Task: estimate the LDA result for half-Heusler ZrIrAs.
Answer: E_f -0.9 eV per atom

Task: estimate the RPA@r2SCAN result for NbPd₂ (space group I4/mmm).
Answer: E_f -0.4 eV per atom

Q: What does RPA@r2SCAN give for Ta₅W (space group P4/mmm)?
A: The E_f is 0.0 eV per atom.

Task: estimate the OFR2 result for ordered Ga₂Te₁.₅Se₁.₅ (space group P1).
Answer: E_f -0.5 eV per atom

Q: What does r2SCAN+SOC give for Pb₃CdSSe₃ (space group R3m) (remark: doubtful: it includes the strain energy of another functional's geometry)?
A: The E_f is -0.6 eV per atom.

Q: What does LDA give for Hf₂Sn₂O (space group P3̄m1)?
A: The E_f is -1.1 eV per atom.

Task: estimate the HSE06 result for K2HfF4Cl2 (space group C2/m) (remark: doubtful: it includes the strain energy of another functional's geometry).
Answer: E_f -3.1 eV per atom

Q: What does r2SCAN give for AgCd₂GaSe₄ (space group I4̄2m)?
A: The E_f is -0.7 eV per atom.

Task: estimate the HSE06 result for Ge₆MoWCo₄ (space group I4/mmm).
Answer: E_f 0.3 eV per atom

Task: estimate the PBEsol result for Ca2Zn2O2SeTe (space group P3m1).
Answer: E_f -1.7 eV per atom

Task: estimate the HSE06 result for CaGa₃ (space group Pm3̄m) (remark: doubtful: it includes the strain energy of another functional's geometry).
Answer: E_f -0.3 eV per atom

Q: What does optB88-vdW give for ZnSnSbP (space group Cc) (remark: doubtful: it includes the strain energy of another functional's geometry)?
A: The E_f is -0.1 eV per atom.

Task: estimate the PBEsol result for Sr₄P₂HBr (space group R3̄m).
Answer: E_f -1.2 eV per atom

Q: What does TM give for TiZr2N3 (space group P63/mmc) (remark: doubtful: it includes the strain energy of another functional's geometry)?
A: The E_f is -1.6 eV per atom.

Q: What does r2SCAN give for SrZnOTe (space group P6₃mc)?
A: The E_f is -1.8 eV per atom.

Q: What does PBEsol give for MgCdO2 (space group R-3m)?
A: The E_f is -1.9 eV per atom.